First-principles data

RbGaSi₂S₆ (space group #1) was studied in HSE06 hybrid DFT, where its theoretical min. direct gap equals 4.42 eV.